Calculated properties

Formula, Space group, Case, Functional, Remark, Result
Rh4CoAl5(110) surface, P4/mmm, film thickness 8.3 Å, DFT (r2SCAN), -, D(E) averaged from about 0.2 eV below to about 0.2 eV above E_F 0.379 states/eV per atom; spin polarisation near the Fermi level -22.70 %; maximum local spin moment 1.154 μB
TaNbCN, P3m1, -, DFT (r2SCAN), -, formation enthalpy -0.86 eV atom⁻¹
Cu3Sn, I4/mmm, "neutral C at an interstitial site (C_i), cell size N_atoms = 32", DFT-PBEsol, -, D(E) averaged from about 0.4 eV below to about 0.4 eV above E_F 0.309 states/eV per atom
MgVN2(10-10) surface, R-3m, film thickness 6.7 Å, hybrid DFT (HSE06), -, ionization potential 4.60 eV
Pd4GeSe8, R-3m, -, HSE12, -, D(E) averaged from about 0.4 eV below to about 0.4 eV above E_F 0.341 states/eV per atom
ScZrBi, -, "(001)-oriented film, ca. 8 Å thick, in the ordered crystal's own setting, outermost Sc sites occupied by Lu", HSE12s, -, WF 2.50 eV
Sc3Sb2Te(010) surface, C2/m, film thickness 12.3 Å, DFT-PBEsol, -, E_surf 1.26 J m-2
RbAlSbH, R3m, -, r2SCAN+SOC, -, electron effective mass m* 0.40 m_0
Sc2Pd2Ag, P4/mbm, "neutral B at an interstitial site (B_i), cell size N_atoms = 30", DFT (r2SCAN), -, D(E) averaged from about 0.4 eV below to about 0.4 eV above E_F 0.576 states/eV per atom
Y2CN2O2, P-3m1, -, hybrid DFT (HSE06), -, theoretical lowest direct band-gap energy E_dir 5.213 eV
Sn3Ge3Se5Te, P3m1, "neutral Ge-on-Sn antisite (site 2 of 3), 36-atom cell, from the pure elements", hybrid DFT (HSE06), doubtful: it includes the strain energy of another functional's geometry, energy of formation 0.29 eV
ordered Mg0.2Cd0.6Zn0.2S0.6Se0.4, Cm, -, DFT-PBEsol, -, cell volume per atom 24.4 Å³ per atom
fluorite-type AuAl2, -, "Nb-on-Au substitution (NbAu), 1 in every 8 substituted", PET-OMat-S (machine-learned potential), -, substitutional energy 2.68 eV
ZrPt7Ge2(100) surface, I4/mmm, film thickness 6.0 Å, mBEEF, doubtful: it includes the strain energy of another functional's geometry, E_surf 1.87 J m-2
CeIr2Sn2, P4/nmm, -, DFT (r2SCAN), -, D(E) averaged from about 0.2 eV below to about 0.2 eV above E_F 0.618 states/eV per atom; spin polarisation near the Fermi level 19.92 %; maximum local spin moment 0.980 μB
Rh3Al2Pt22, P1, distant pair, MACE-MPA-0 (machine-learned potential), -, pair interaction energy (negative = attractive) 0.280 eV
FeIr2, C2/m, "(100) surface, 9.3 Å film", hybrid DFT (HSE06), not the ground state, net spin moment 1.37 Bohr magnetons per atom
Y3PTe2, P-3m1, -, AM05, doubtful: it includes the strain energy of another functional's geometry, formation enthalpy -1.54 eV atom⁻¹
Sn3Ge3Si10, Cm, "neutral Sn interstitial, 32-atom cell, from the pure elements", r2SCAN+rVV10, -, energy of formation 3.42 eV
BaSrFeO4, Cmcm, "neutral F at an interstitial site (F_i), cell size N_atoms = 28", DFT (r2SCAN), "doubtful: the cells may differ in a second way, such as a distortion that only some of them made, so their differences needn't come from the stated change", D(E) averaged from about 0.4 eV below to about 0.4 eV above E_F 0.088 states/eV per atom; spin polarisation near the Fermi level 34.87 %; net magnetic moment of the simulation cell (spin only) 16.83 μB
MgSnS2, Pmmm, "neutral S self-interstitial (S_i), relative to the pure elements, supercell of 24 atoms", MACE-MPA-0 (machine-learned potential), -, energy of formation 1.45 eV
PtNi3GeSi3, R3, "Al-on-Ge substitution (AlGe), 1 in every 4 substituted", r2SCAN+SOC, doubtful: it includes the strain energy of another functional's geometry, substitutional energy -1.78 eV
Ti5GaSi2, I4/mcm, "neutral Ti-site vacancy (VTi) (14-fold site), cell size N_atoms = 32", hybrid DFT (HSE06), -, D(E) averaged from about 0.4 eV below to about 0.4 eV above E_F 0.697 states/eV per atom
AgHg2AlS4, Ama2, -, DFT-PBEsol, -, cell volume per atom 23.1 Å³ per atom
D1a WNi4, -, -, HISS+SOC, -, theoretical bandgap 0.00 eV
TaPt(001) surface, Pmma, film thickness 9.9 Å, r2SCAN+SOC, -, E_surf 2.47 J m-2
Sn2Te3, R-3m, "isolated sheet, 2 layers thick", r2SCAN+rVV10+SOC, doubtful, cleaving energy 0.34 J m-2
Sc2InS(11-20) surface, R3m, film thickness 5.3 Å, vdW-DF3-opt2, -, theoretical bandgap 0.00 eV
CoPd2NiGe8, C2, -, DFT-PBEsol, -, cell volume per atom 15.7 Å³ per atom
MgLaCu2, -, "(10-10)-oriented film, t ≈ 8 Å, outermost Cu atoms replaced with Co", HSE03, -, D(E) averaged from about 0.2 eV below to about 0.2 eV above E_F 0.540 states/eV per atom; spin polarisation near the Fermi level -9.75 %; maximum local spin moment 1.745 μB
Sr2AuIn7, P4mm, "neutral N at an interstitial site (N_i), cell size N_atoms = 30", DFT-PBEsol, -, D(E) averaged from about 0.4 eV below to about 0.4 eV above E_F 0.335 states/eV per atom
GeSi4C5, C2, "Sn substituting for Ge, 1 in 4", DFT (r2SCAN), -, lattice parameter a 9.987 Å; unit-cell parameter b 4.482 Å; length of lattice vector c 7.053 Å; average distance from the impurity site to the 2 nearest atoms 2.154 Å; volume change per atom 1.417 %